Computed values

## cubic SrTiO3 (Pm-3m) with H on 4.17% of the O sites (2.1×10²¹ cm⁻³), periodic array of neutral dopants, at the undoped r2SCAN lattice, no spin-orbit coupling
r2SCAN results
remark: not checked against measurements
Fermi level above the conduction band edge (undoped host with as many electrons in rigid bands): 0.220 eV
density of states at the Fermi level (undoped host with as many electrons in rigid bands): 1.6e+22 per eV per cm³

## anatase TiO2 (I41/amd) with H on 3.12% of the O sites (1.8×10²¹ cm⁻³), periodic array of neutral dopants, at the undoped r2SCAN lattice, no spin-orbit coupling
TASK on r2SCAN geometries results
remark: not checked against measurements
Fermi level above the conduction band edge (undoped host with as many electrons in jellium): 0.435 eV

## Zn2SnO4 (P4122) doped with 3.1×10^21 cm^-3 Al on Zn sites (12.5% substitution), periodic array of neutral dopants, site beside 6 O, at the undoped r2SCAN lattice, no spin-orbit coupling
LAK on r2SCAN geometries results
remark: not checked against measurements
Fermi level above the conduction band edge (undoped host with as many electrons in jellium): 1.916 eV

## Zn2SnO4 (P4122) with Cl on 6.25% of the O sites (3.1×10²¹ cm⁻³), periodic array of neutral dopants, site beside 3 Zn and 1 Sn, at the undoped r2SCAN lattice, no spin-orbit coupling
r2SCAN results
remark: not checked against measurements
Fermi level above the conduction band edge (undoped host with as many electrons in rigid bands): 1.912 eV
density of states at the Fermi level (undoped host with as many electrons in rigid bands): 3.6e+21 per eV per cm³

## rutile GeO2 (P42/mnm) with a 2.08% Ta fraction on the Ge sublattice (7.5×10²⁰ cm⁻³), periodic array of neutral dopants, at the undoped r2SCAN lattice, no spin-orbit coupling
r2SCAN results
remark: not checked against measurements; dopant states pin the Fermi level, so the carrier count is an estimate
Fermi level above the conduction band edge: 0.414 eV

## hexagonal ZnO (P63mc) in which As substitutes for 1.39% of the Zn (dopant concentration 5.9×10²⁰ cm⁻³), periodic array of neutral dopants, at the undoped r2SCAN lattice, site symmetry m, no spin-orbit coupling
LAK on r2SCAN geometries results
remark: not checked against measurements; another form is close in energy, and other methods may prefer it
Fermi level above the conduction band edge: 0.732 eV

## BAs (F-43m) with Si on 6.25% of the B sites (2.3×10²¹ cm⁻³), periodic array of neutral dopants, at the undoped r2SCAN lattice, no spin-orbit coupling
r2SCAN results
remark: not checked against measurements
Fermi level above the conduction band edge (undoped host with as many electrons in jellium): 0.442 eV

## P63mc InN containing 2.0×10²¹ cm⁻³ of Ge_In substitutional defects (6.25% of In sites), periodic array of neutral dopants, at the undoped r2SCAN lattice, no spin-orbit coupling
HSE06 on r2SCAN geometries results
remark: not checked against measurements
Fermi level above the conduction band edge (undoped host with as many electrons in jellium): 2.175 eV